First-principles data

We ran DFT-r2SCAN on an As vacancy close to the interface between Al₂O₃ and the As-terminated GaAs(001) surface (3.6 Å into the GaAs from interface 1, the upper As-terminated (001) face of GaAs against Al2O3, at a site bonded to 4 Ga) (remark: one site in one model; a metastable level in HSE06; includes a wider rearrangement of the stack; the defect moves or rebonds away from this site; the same calculation in HSE06 missed its lab check) and found that its transition level above valence band of GaAs (+1/0) is 0.44 eV.